Computed values

Within DD-RSH-CAM, the point defect Liᵢ in C-type scandium oxide (remark: this charge state isn't settled) is found to have a shortest Li–O bond length, q = -1 of 2.01 Å, a shortest Li–O bond length, q = -2 of 1.93 Å and a shortest Li–O bond length, q = -3 of 1.89 Å.
the reaction SiH* → H* + Si* on Mo(110) precovered with 7.1 SiCl per nm² (1.12 nm² cell) was studied in rev-vdW-DF2 (remark: this method missed its lab check on clean surfaces' barriers; the barrier may be far too high, as the top wasn't joined to the reactant; no saddle, as the path falls straight to the products), where its E_max(proposed path) − E(adsorbed reactant) equals 1.72 eV and its maximum energy along the proposed path relative to the separately adsorbed products equals 1.06 eV.
Within PBEsol on HSE06 geometries, Ge on In's site next to interstitial F in bixbyite In2O3 [Ia-3] (charge +1, spin 1/2, on the In site with 6 O at a mean 2.18 Å, about C1 symmetry, nucleus: In with 1 F at 2.14 Å and 6 O at 2.14 to 2.29 Å, 2.29 Å from the atom with the most spin) (remark: a lower, rearranged state exists) is found to have an indium-115 quadrupole coupling constant eQV_zz/h of -105 MHz and a N↑ − N↓ in the atom's Voronoi cell of -0.003 electrons.
gaseous WF4(NH2) (name: amidotetrafluorotungsten) was studied in ωB97X-D3(BJ), where its shortest centre–ligand W–F bond distance equals 1.842 Å, its longest W(center)–F(ligand) distance equals 1.900 Å, its W-N internuclear distance equals 1.884 Å, its θ_min(F–W–F) equals 90 degrees, its largest fluorine–tungsten–fluorine bond angle equals 179 degrees and its smallest F–W–N bond angle equals 90 degrees.
Within optB86b-vdW, a 4-layer stack of H-MoTe2 in AbA BcB CbC BcB stacking (sites lettered from the bottom, anions in capitals) (remark: not checked against measurements) is found to have a vdW gap d_vdW between layers 1 and 2 from the bottom (atomic plane to atomic plane) of 3.448 Å, a vdW gap d_vdW between layers 2 and 3 from the bottom (atomic plane to atomic plane) of 3.411 Å and a vdW gap d_vdW between layers 3 and 4 from the bottom (atomic plane to atomic plane) of 3.408 Å.
Within r²SCAN ΔSCF on r²SCAN+rVV10 geometries, a surface Ru atom (bonded to O and 9 Ru, and to N of the adsorbate; 1.0 Å below the adsorbate-free surface's top heavy atom; one of 2 alike) beside the adsorbed product of the step Hf(NMe2)4 → Hf(NMe2)3* + NMe2* on Ru(0001), with a quarter layer of O in hcp hollows (2×2) (coverage 0.99 per nm²) (remark: its lab check passed, but had no case like this; the product may have lower forms) is found to have a Ru 3d5/2 core-electron binding energy (CEBE) from EF on a scale anchored to one measured line of 280.23 eV, a binding energy offset of the ruthenium 3d5/2 photoemission peak from the substrate's own peak of 0.24 eV, a Ru 3d5/2 initial-state shift vs. the substrate line of 0.24 eV and a final-state contribution to the Ru 3d5/2 core-level shift relative to the substrate peak of 0.00 eV.
The etch step (*Si)2(*SiF)Si• + CH3Cl(g) → (*Si)2(*SiF)SiCl + CH3(g) (the dangling bond taking Cl from CH3Cl) on (2×1)-reconstructed Si(100) surface with each dimer atom capped by a single F (1.18 nm² cell) was studied in HSE06-D3(BJ)//r²SCAN+rVV10 with a ωB97M-V cluster correction (remark: not checked against measurements), where its reactant adsorption energy (negative if bound) equals -0.36 eV, its reaction energy from separated reactants to separated products equals -0.46 eV, its adsorbed product complex energy with respect to the isolated reactants equals -0.57 eV and its desorption energy of the gas-phase product equals 0.12 eV.
Within rev-vdW-DF2, W in place of one Pd atom 4.5 Å below the Pd(111) surface is found to have a W z-coordinate relative to the top atoms of the clean slab (positive towards vacuum) of -4.49 Å, a distance of W from the ideal lattice position of 0.02 Å, a W–Pd nearest-neighbour distance of 2.69 Å, a q_Bader(W) of 1.18 e and a maximal displacement magnitude among host atoms of 0.05 Å.
The point defect La_Zr in monoclinic zirconia (charge +1, spin 1, about C1 symmetry, nucleus: La with 7 O at 2.32 to 2.42 Å, part of the defect, 2.35 Å from the atom with the most spin) was studied in r²SCAN on HSE06 geometries (remark: a lower, rearranged state exists; the isotropic part lacks core polarization), where its isotropic hyperfine constant a_iso of ¹³⁹La equals 101 MHz and its anisotropic ¹³⁹La hyperfine coupling constant b (A∥ = a + 2b) equals -17.9 MHz.
a tetragonal PbTiO₃(001) thin film (space group P4mm) with platinum (001) top and bottom electrodes shorted together (17 cation planes thick, ending in PbO, fcc Pt strained to fit the film, abrupt single-domain model, with La in place of all the outermost cations at its top interface, polarized toward the top interface) was studied in r²SCAN+rVV10 (remark: the same calculation in HSE06 missed its lab check; carriers spilled into the film in r2SCAN+rVV10, so barriers and fields reflect a pinned band edge, not the interface), where its conduction-band offset from the electrode Fermi level (P away from the interface) equals 1.10 eV, its electron barrier height for polarization directed toward the interface equals -0.42 eV, its hole Schottky barrier height with polarization pointing away from the interface equals 0.86 eV and its Φp (P pointing toward the interface) equals 2.38 eV.
A freestanding nanowire (growth direction [001], diameter 1.28 nm) of MoSi₂ (molybdenum disilicide) [I4/mmm, no. 139] (75 atoms per repeat, as Mo25Si50) was studied in PBEsol on rescaled r²SCAN geometries (remark: functionals differ widely on its moments; its moments gain little, and may vanish with more k-points), where its DOS at EF equals 0.367 states/(eV atom).
an N vacancy near the interface of a Si₃N₄ layer on the polar faces of GaN (1.4 Å into the amorphous Si3N4 from interface 2, the N face, (000-1), of GaN against Si3N4, at a site bonded to 3 Si) was studied in TASK (remark: one site in one model; shallow levels aren't counted), where its stable charge state q at EF = EV (GaN) equals 1 e and its stable charge state at the CBM of GaN equals -1 e.
antipolar orthorhombic (Pbca) Hf0.5Zr0.5O2 with Y on 6.25% of the cation sites and compensating vacancies on 1.56% of the O sites (clamped to the polar phase's (001) plane at +1% biaxial strain, in its own lowest orientation, one quasi-random Hf15Zr15Y2O63 cell) was studied in DFT (r2SCAN) (remark: not checked against measurements), where its relative energy (polar Pca2_1 film = 0) equals -11.5 meV per formula unit.
Within r²SCAN with semicore states, an O atom (bonded to 2 In and 2 Ga at 1.89 to 2.45 Å) in amorphous InGaZnO₄ cooled from the melt at 270 K/ps (defect-free, quenched sample 4) (remark: such values missed their lab check; a learned potential made the glass) is found to have a ¹⁷O QCC (C_Q) of 5.22 MHz.
gaseous TaF5(NH3) (name: amminepentafluorotantalum) was studied in binary-encounter-Bethe (BEB) theory on Hartree-Fock orbitals with an ωB97M-V threshold (remark: not checked against measurements; Hartree-Fock's electronic state may differ from DFT's), where its kiz (Maxwellian, Te = 2 eV) equals 1.7e-17 m³/s, its kiz (Maxwellian, Te = 3 eV) equals 3.1e-16 m³/s, its kiz (Maxwellian, Te = 5 eV) equals 4.2e-15 m³/s and its kiz (Maxwellian, Te = 10 eV) equals 3.8e-14 m³/s.
GaN (wurtzite, P6_3mc) ((0001) film at +1% biaxial strain, single domain) was studied in DFT-PBEsol (remark: not checked against measurements), where its d33,f along the film normal equals 2.37 pm/V.
Within r²SCAN+rVV10 with HSE06 band edges, the point defect Li_Zn in ZnTe (zinc telluride) (in the growth that favours it most, with chemical potentials relative to the elements of -1.77 eV for Li and -1.07 eV for Zn) (remark: not checked against measurements) is found to have a formation energy at the VBM for charge state -1 of 1.00 eV and a formation energy for EF in the middle of the band gap of -0.16 eV.
The point defect S_O in m-hafnium oxide (threefold O site, neutral, S relaxed off the site, 1e20 defects/cm³, averaged over directions) was studied in PBEsol (partly with r²SCAN force constants) + T-matrix and Boltzmann transport (remark: the same calculation in r2SCAN missed its lab check; the host's anharmonic force constants fit less well than usual), where its suppression of the phonon thermal conductivity at 300 K equals 15 % and its increase in inverse thermal conductivity at 300 K equals 13 m K/kW.
Within DFT-PBEsol, the tetragonal (P42/nmc) phase of HfO₂ doped with Mn on 3.12% of cation sites, with 1.56% of the O sites vacant for charge compensation (stress-free, one quasi-random Hf31MnO63 cell) (remark: not checked against measurements; the tetragonal cell is distorted, and is tetragonal only on average; the cell is held, and may deform if free) is found to have an orientationally averaged ε∞ of 5.14.
Within DFT (r2SCAN), the P21/c monoclinic phase of HfO₂ with Mg dopants at 6.25% of cation sites and charge-neutralizing O vacancies at 3.12% of sites (stress-free, one quasi-random Hf30Mg2O62 cell) (remark: not checked against measurements) is found to have a short lattice constant of the pseudocubic cell of 5.120 Å, a length of the middle pseudocubic axis of 5.153 Å and a max(apc, bpc, cpc) of 5.291 Å.
an antiparallel SnS₂ homobilayer with the stacking sequence AbC CbA (under a vertical pressure of 4 GPa, sites lettered from the bottom, anions in capitals) was studied in HSE06-D3(BJ) on r²SCAN+rVV10 geometries (remark: not checked against measurements; sensitive to the layer spacing, which this method didn't relax), where its stacking energy (enthalpy) referenced to AbC AcB equals 315.05 meV per unit cell.
A vacancy of Co in B20 CoSi [P213] was studied in DFT-PBEsol (remark: not checked against measurements), where its lowest principal elastic dipole moment (positive sign: defect expands the lattice) equals -4.5 eV, its intermediate eigenvalue of the elastic dipole tensor (positive for lattice expansion) equals -4.5 eV and its maximum eigenvalue of the elastic dipole tensor Pij (positive = expansive) equals -3.6 eV.
Si-H bond cleavage in SiH(SiH₃)₂-H (Si cluster model) by aqueous F⁻ (3 further explicit waters, etchant at 1 mol/L, associative path) was studied in r²SCAN-D4/SMD//B3LYP-D4 (remark: this method missed its lab check; the change with temperature is unreliable), where its log10 of the Eyring rate constant per bond (s⁻¹) at 80 °C and 1 M etchant equals -3.4.
Within scalar-relativistic r²SCAN, the Hg–Pb pair (neutral atoms, isolated) (lowest electronic state found, head-on collision, by centre-of-mass energy) (remark: not checked against measurements; lacks spin-orbit coupling, which matters here) is found to have a minimum approach distance at an energy of 1 eV of 2.269 Å, a minimum approach distance at an energy of 3 eV of 2.103 Å, a minimum approach distance at an energy of 10 eV of 1.864 Å, a minimum approach distance at an energy of 30 eV of 1.617 Å and a minimum approach distance at an energy of 100 eV of 1.336 Å.
Within LAK, BaNi2Si2 [Cmcm] (r2SCAN structure, axes b < a < c) is found to have a Sharvin conductance per unit area through the (001) plane of 0.276 ×10¹⁵ S/m², a Sharvin conductance per unit area through the (100) plane of 0.263 ×10¹⁵ S/m², a Sharvin conductance per unit area through the (010) plane of 0.284 ×10¹⁵ S/m², a Sharvin conductance per unit area through the (110) plane of 0.276 ×10¹⁵ S/m², a Sharvin conductance per unit area through the (101) plane of 0.286 ×10¹⁵ S/m² and a Sharvin conductance per unit area through the (011) plane of 0.311 ×10¹⁵ S/m².
Within binary-encounter-Bethe (BEB) theory on Hartree-Fock orbitals with an ωB97M-V threshold, gaseous AlCl3(NMe3) (name: trichloro(trimethylamine)aluminium) (remark: not checked against measurements) is found to have a total electron-impact ionization cross section Q_ion(12 eV) of 0.164 Å², a total electron-impact ionization cross section Q_ion(15 eV) of 2.17 Å², a total electron-impact ionization cross section Q_ion(20 eV) of 6.97 Å², a total electron-impact ionization cross section Q_ion(30 eV) of 14.0 Å², a total electron-impact ionization cross section Q_ion(50 eV) of 20.0 Å² and a total electron-impact ionization cross section Q_ion(70 eV) of 21.2 Å².
Within r²SCAN ΔSCF on r²SCAN+rVV10 geometries, an N atom (bonded to 2 C and Si, and to Si of the surface) of intact adsorbed SiH3(NEt2) on clean Si-Co-Si trilayer-terminated CoSi₂(111) (coverage 0.91 per nm²) (remark: not checked against measurements; at best metastable, as a reacted form is lower) is found to have a core-level N 1s binding-energy shift (relative to N bonded to 2 C and Si in gaseous SiH3(NEt2), after adding the adsorbate-free surface's work function) of 0.83 eV, an initial-state part of the N 1s shift (relative to N bonded to 2 C and Si in gaseous SiH3(NEt2), after adding the adsorbate-free surface's work function) of 3.45 eV and a final-state (screening) part of the N 1s shift (relative to N bonded to 2 C and Si in gaseous SiH3(NEt2), after adding the adsorbate-free surface's work function) of -2.62 eV.
Within HSE06 on r²SCAN geometries, an O atom (bonded to 4 Zn; 2.93 Å from the defect) at an O vacancy (charge 0; the missing O was bonded to 3 In and 2 Zn; nearest metals In at 1.5 Å, Zn at 2.2 Å, Zn at 2.3 Å, In at 2.6 Å and In at 2.6 Å) in a-InZnO (In:Zn = 1:5) (remark: such values missed their lab check; a learned potential made the glass) is found to have a ¹⁷O QCC (C_Q) of 3.67 MHz.
Within DFT-PBEsol, Y-doped polar orthorhombic HfO₂ (Pca2₁) with Y on 12.5% of cation sites and charge-compensating vacancies on 3.12% of O sites ((001) film at 0% biaxial strain, one quasi-random Hf28Y4O62 cell) (remark: not checked against measurements) is found to have a computed VBM–CBM gap (counting any defect levels) of 3.84 eV.
gas-phase MoCl₅(AsH₃) fragmenting into MoCl₄(AsH₃) and atomic chlorine was studied in ωB97M-V//ωB97X-D3(BJ) (remark: not checked against measurements), where its bond dissociation energy at 0 K equals 1.62 eV.
Within RPBE//rev-vdW-DF2, Mo/N-terminated β-Mo₂N(001) with adsorbed NH₂NH (remark: the same calculation in rev-vdW-DF2 missed its lab check) is found to have a reaction energy of formation from gaseous NH₃ and gaseous H₂ of 0.99 eV.
the gas-phase reaction between RhCl₃ and SiCl₂ yielding the insertion product Rh(SiCl₃)Cl₂ was studied in ωB97X-D3(BJ) (remark: a ground state's spin is unsure), where its entropy of reaction at 298 K and 1 bar equals -174.5 J/(mol K) and its ΣZPE(products) − ΣZPE(reactants) equals 7.1 kJ/mol.